Calculated properties

| Compound | Space group | System | Functional | Remark | Hole mass (harmonic mean over directions) [m_e] |
|---|---|---|---|---|---|
| CuBiBr4 | R-3m, no. 166 | - | DFT-r2SCAN | doubtful | 1.376 |
| In2GaAl3N6 | Cm | -3.6% biaxial strain in the (001) plane | DFT-PBE | doubtful | 1.058 |